First-principles data

crystal; symmetry; method; mean atomic volume [Å3/atom]
Au3Cu5Co2Fe2; Cm; r²SCAN; 13
Hf2FeCu3Al2; P3m1; PET-OMat-S (machine-learned potential); 15